Simulation summary

Calculations on the Rh-Cd compound Rh7Cd in No. 225 with AM05 yield a formation energy of 0.06 eV per atom.

With DFT-HSE06, we obtain for BaYCu2Si2 in P-3m1 a computed energy band gap of 0.00 eV.